First-principles data

monoclinic Li2MnPtO6 [C2, No. 5] | r2SCAN meta-GGA | Fermi-level density of states: 0.22 per eV per atom
tetragonal GaSn2Bi [P4/mmm, No. 123] | r2SCAN+rVV10 | Ga 4s PDOS per atom integrated over occupied states: 1.7 | band center ε_4s − E_F of occupied Ga states: -4.84 eV | Ga 4p PDOS per atom integrated over occupied states: 1.6 | band center ε_4p − E_F of occupied Ga states: -4.07 eV | Sn 5s PDOS per atom integrated over occupied states: 1.7 | band center ε_5s − E_F of occupied Sn states: -6.50 eV
tetragonal Ni2PdPtSn2 [P4mm, No. 99] | r2SCAN meta-GGA | volume: 16 Å³/atom
monoclinic Sr2Pd6CuGe [C2/m, No. 12] | r2SCAN meta-GGA | average partial charge on strontium by Bader partitioning: 1.43 e | average partial charge on palladium by Bader partitioning: -0.52 e | average partial charge on copper by Bader partitioning: -0.05 e | average partial charge on germanium by Bader partitioning: 0.32 e
LiClO4 [Pnma] | r2SCAN meta-GGA | electron DOS effective mass: 0.87 m₀ | conduction band effective density of states N_c at 300 K: 2e+19 per cm³ | energy distance from the lowest conduction band to the next: 0.43 eV | effective mass (holes): 3.5 m₀ | hole DOS mass m_dh: 6.1 m₀ | N_v at 300 K: 3.8e+20 per cm³
hexagonal Sr2Ru12P7 [P-6, No. 174] | r2SCAN meta-GGA | volume: 15 Å³/atom
tetragonal AcCuCl4 [I41/a, No. 88] | HSE06 hybrid DFT | calculated E_g (direct): 4.57 eV | bandgap calculated with spin–orbit coupling (SOC): 4.50 eV | calculated smallest direct gap including spin–orbit coupling (SOC): 4.56 eV
monoclinic KSmSiSe4 [P21, No. 4] | r2SCAN+rVV10 | heat of formation: -1.4 eV per atom